Simulation summary

Ta self-diffusion along the Σ3 (112)[1-10] symmetric tilt grain boundary in bcc Ta by r2SCAN (remark: this method missed its lab check) → tantalum vacancy formation energy 2.75 eV, SIA formation energy of Ta 3.83 eV